Computed values

monoclinic GaAlO3 (#4)
functional: DFT (PBEsol)
electron effective mass m*: 0.41 m₀

cubic ordered Si0.875Ge0.125 (#215), biaxially strained by +2.4% in the (001) plane, cell otherwise fixed
functional: DFT (PBEsol)
remark: doubtful: the gap is so narrow that the bands may be inverted
electron effective mass m*: 0.30 m₀

monoclinic NbVMoO8 (#8), uniaxial [001] strain of +1%
functional: r2SCAN meta-GGA
electron effective mass m*: 1.26 m₀

orthorhombic ordered Sn0.5Ge0.5O (#36), external pressure of 4.5 GPa
functional: GLLB-SC
electron effective mass m*: 0.33 m₀

monoclinic zinc pyroarsenate (#12), keeping the Zn2V2O7 lattice
functional: DFT (PBE)
electron effective mass m*: 0.28 m₀

trigonal CdSiCS (#156), uniaxial ε_[0001] = -1.5%, ε_⊥ = 0
functional: DFT (PBEsol)
electron effective mass m*: 0.32 m₀

ScGe2SbSe5 (P3m1)
functional: rev-vdW-DF2
remark: doubtful
electron effective mass m*: 0.58 m₀

orthorhombic Sr2BiTaO6 (#25), external pressure of 4 GPa
functional: DFT-LDA
remark: doubtful
electron effective mass m*: 1.24 m₀

monoclinic Ag2GeS3 (#9)
functional: DFT (PBEsol)
remark: doubtful: the gap is so narrow that the bands may be inverted
electron effective mass m*: 0.08 m₀

monoclinic CsGaTe2 (#15)
functional: PBE+D3(BJ)
electron effective mass m*: 0.34 m₀

ScAlTe3 (P3m1)
functional: r2SCAN+D3(BJ)
electron effective mass m*: 0.57 m₀

tetragonal ordered Na0.4Li0.6F (#139), -1.5% biaxial strain parallel to (001)
functional: DFT (PBE)
electron effective mass m*: 0.76 m₀